| Compound | Symmetry | System | Theory | Remark | Result | measured |
|---|---|---|---|---|---|---|
| SnSiGe2 | I-42d | (110) surface, 6.3 Å film, hydrogen-capped | LDA | - | ionisation energy 4.81 eV | - |
| Si$_2$CGe | P3m1, trigonal | B$_{C}$, 1/9 substitution | vdW-DF-cx | - | density of states N(E) averaged over approximately E$_F$ ± 0.4 eV 0.172 states/eV per atom | - |
| 3C-gallium phosphide | - | (1 1 0) face, 11.5 Å thick | r²SCAN | doubtful: it includes the strain energy of another functional's geometry | γ$_{surf}$ 0.91 J/m^2 | surface energy = 1.9 J/m² (zinc-blende, (110) face) |
| orthorhombic yttrium nickelate perovskite | - | neutral V$_{Y}$, supercell size: 40 atoms, reference: pure elements | PBE | - | defect formation energy 10.50 eV | - |
| Mn$_3$NiF$_8$ | P2/m, monoclinic | - | PBEsol | - | a-axis length 4.811 Å; b lattice parameter 3.222 Å; c lattice constant 9.644 Å | - |
| NbN | - | (10-10) film, about 10 Å thick, with Ta for the outermost Nb | PBEsol | - | mean nearest-neighbour distance 2.144 Å; thickness between the outermost atoms 8.998 Å; first-neighbor distance from a substitutional site to the film's host atoms 2.102 Å | - |
| Ba$_2$YInTe$_5$ | P2$_1$, monoclinic | neutral Te$_{In}$, 36 atoms/cell | r²SCAN | - | total spin magnetic moment of the cell 1 Bohr magnetons; largest on-site spin moment 0.290 Bohr magnetons | - |
| AuAlSe2 | Pmn21 | sheet, 2 layers | PBE+D3 | - | ionisation energy 4.81 eV | - |
| CSi5 | P-6m2 | neutral C vacancy, 36-atom cell, C-rich | LAK | doubtful: it includes the strain energy of another functional's geometry | defect formation energy 0.49 eV | - |
| LiCuIn2Te4 | I-4 | neutral Li vacancy, under +2% of biaxial strain in the (001) plane, 32-atom cell | PBE+D4 | - | calculated maximum bandgap in the neighbourhood of the Fermi energy 0.529 eV; calculated HOMO-LUMO gap 0.000 eV | - |
| CaCo$_2$P$_2$ | I4/mmm, tetragonal | (1 0 0) face, 3.8 Å thick | SevenNet-l3i5 (machine-learned potential) | - | γ$_{surf}$ 1.32 J/m^2 | - |
| Li3PSe3S | Cm | - | LDA | - | conduction-band effective mass 1.10 m0 | - |
| ZrSnS$_4$ | P2/m, monoclinic | - | MACE-MPA-0+D3(BJ) (machine-learned potential) | without LO-TO splitting | highest optical phonon frequency at Γ 323 1/cm | - |
| wolframite-type scandium niobate | - | (0 0 1) face, 5.1 Å thick | PBEsol | - | γ$_{surf}$ 1.17 J/m^2 | - |
| Na6AuAgO4 | Cmmm | - | MACE-MPA-0 (machine-learned potential) | - | heat of formation -1.16 eV per atom | - |
| zinc oxide | - | (100) thin film, thickness t ≈ 11 Å | PBEsol | - | a-axis length 3.240 Å; b lattice parameter 5.516 Å; mean nearest-neighbour distance 1.899 Å; thickness between the outermost atoms 8.861 Å | - |
| ordered Ta$_{0.5}$Nb$_{0.5}$N | Imm2, orthorhombic | (1 0 0) face, 7.2 Å thick | HSE06 | - | calculated E$_g$ 0.00 eV | - |
| CoCu | P6$_3$/mmc, hexagonal | - | MEAM (force field) | - | shear modulus (VRH average) 67.86 GPa; E$_{VRH}$ 182.6 GPa; elastic stiffness c11 301.9 GPa; elastic stiffness c12 148.5 GPa; elastic stiffness c13 145.9 GPa; elastic stiffness c33 288.1 GPa | - |
| Sc$_2$Ge$_2$S$_5$ | P$\bar{3}$m1, trigonal | freestanding sheet, 2L | HSE06 | - | ionisation energy 6.22 eV | - |
| MgY$_2$Te$_4$ | P$\bar{6}$m2, hexagonal | neutral V$_{Y}$, 28 atoms/cell | PBE | doubtful: the moment doesn't fit the electron count, so bands are partly filled on this k-mesh | calculated maximum bandgap in the neighbourhood of the Fermi energy 0.875 eV; calculated HOMO-LUMO gap 0.000 eV | - |
| Ag$_3$Sn | - | (100) thin film, thickness ≈ 7 Å, Cu substituted for the outermost Ag | PBEsol | - | mean nearest-neighbour distance 2.686 Å; thickness between the outermost atoms 4.852 Å; first-neighbor distance from a substitutional site to the film's host atoms 2.653 Å | - |
| wurtzite aluminum nitride | P6$_3$mc, hexagonal | (10$\bar{1}$0) face, 10.8 Å thick | PBE | - | γ$_{surf}$ 2.13 J/m^2 | - |
| Hf$_2$NbC$_3$ | Immm, orthorhombic | - | PBE | - | calculated E$_g$ 0.00 eV | - |
| CaBi$_2$ | Cmcm, orthorhombic | (0 0 1) face, 4.5 Å thick | revPBE+D3(BJ) | doubtful: it includes the strain energy of another functional's geometry | γ$_{surf}$ 0.85 J/m^2 | - |